First-principles data

Sr₂ZnN₂ [I4/mmm, tetragonal], substitutional Al on the Zn site, 1/5 substitution | revPBE+D3(BJ) (remark: doubtful: it includes the strain energy of another functional's geometry) | ΔE_sub -0.4 eV
MnFe₃ [Cmmm, orthorhombic], (010) surface, 3.9 Å thick layer | GGA-PBEsol (remark: doubtful) | magnetization M 1.7 μB/atom
ordered Cd₀.₅Zn₀.₅Te [Pmn2₁, orthorhombic], (100) surface, 6.8 Å thick layer | PBE0@PBE | computed minimum direct band gap 3.389 eV
TaSiC₂ [P6₃mc, hexagonal], (10-10) surface, 5.5 Å thick layer | GGA-PBE | E_vac − E_CBM 4.8 eV